Within r2SCAN, lithium at the aluminum position (site 1 of 3) in MnAl6 in Cmcm, orthorhombic (1 of 24 replaced) is found to have an a-axis length of 7.485 angstrom, a lattice parameter b of 6.372 angstrom, a unit cell dimension c of 8.795 angstrom, a mean distance between the dopant and its 11 nearest neighbours of 2.721 angstrom and an atomic volume change ΔΩ/Ω_0 of 0.261 %. MnFe4Co2 in Fmm2, orthorhombic was studied in r2SCAN, where its ΔE_f equals 0.01 eV per atom. Within HSE06, a neutral Ba vacancy in BaIr in P63/mmc (32-atom cell, Ba-rich) (remark: doubtful: it includes the strain energy of another functional's geometry) is found to have a defect formation energy of 3.02 eV. Within PBEsol+DMFT, Mn2Co3Ge in P-3m1, trigonal is found to have a largest paramagnetic-state d-shell local moment at long times of 3.361 μ_B and a largest instantaneous d-shell magnetic moment of 3.556 μ_B. The (110) surface of Nb5In in P4/mmm (9.6 Å film) was studied in HSEsol+SOC, where its electron work function equals 4.72 eV. Within PBEsol, Mg4IrCu2 in R-3m, rhombohedral is found to have a ΔE_f of -0.12 eV per atom. Within LDA, the (100) surface of CaPtH4 in Immm (7.7 Å film) (remark: doubtful: it includes the strain energy of another functional's geometry) is found to have a γ_surf of 0.69 J m⁻². The (001) surface of Cr4AlTe8 in F-43m (5.5 Å film) was studied in HISS, where its total magnetic moment per atom equals 0.85 μB/atom. SrCaSi4 in I-4m2 was studied in HSE03+SOC, where its computed energy gap equals 0.00 eV. Within PBEsol, the (110) surface of Au4Ag4Sn in I4/mmm (18.9 Å film) is found to have a γ_surf of 1.21 J m⁻². Within DSH, antifluorite Mg2Ge in Fm-3m is found to have a computed widest band gap in the vicinity of the Fermi level of 0.511 eV and a computed HOMO-LUMO energy gap ΔE_HL of 0.511 eV. Experimentally, it has a band gap of 0.55 eV (polycrystal, thermal gap, extrapolated to 0 K). Within SOGGA, Cs2Pt3Te4 in Fmmm, orthorhombic (remark: doubtful: it includes the strain energy of another functional's geometry) is found to have a ΔE_f of -0.55 eV per atom.